conversion of adsorbed CHCCCHCCHO and adsorbed oxygen into adsorbed CHCCCHCCO and adsorbed OH on Ir(100); r2SCAN+rVV10//rev-vdW-DF2 (remark: not checked against measurements); reaction energy (each species adsorbed separately) -0.01 eV